{"formula": "wurtzite AlN", "sg": "P63mc", "case": "C on N's site next to a vacancy of N, charge +1, spin 1/2, about Cs symmetry, nucleus: Al with 4 N at 1.87 to 1.91 Å, 2.98 Å from the atom with the most spin, mean of 2 alike", "xc": "r2SCAN on HSE06 geometries", "remark": "the sign means little, as η is near 1", "quadrupole coupling eQVzz/h of ²⁷Al [MHz]": -2.96}
{"formula": "sapphire (alumina)", "case": "substitutional silicon on the aluminum site, charge 0, spin 1/2, about C3 symmetry, nucleus: Al with 6 O at 1.84 to 1.98 Å, 3.37 Å from the atom with the most spin, mean of 3 alike", "xc": "DD-PBE0 on HSE06 geometries", "remark": "this charge is never the stable one", "quadrupole coupling eQVzz/h of ²⁷Al [MHz]": 2.67, "net spin on the atom (in its Voronoi cell) [electrons]": 0.004}